RPBE//r²SCAN+rVV10 gives the reaction In* + 3 F* + 2 NH3(g) → In vacancy + InF(NH2)2(g) + 2 HF(g) at a top In atom (originally bonded to 3 O and 3 F) on fluorine-terminated bixbyite-type In₂O₃(111) with a F surface density of 3.4 nm⁻² (in-plane supercell area: 1.78 nm2) (remark: r2SCAN+rVV10 missed its lab check on which materials etch) a net reaction energy per atom removed of 4.77 eV.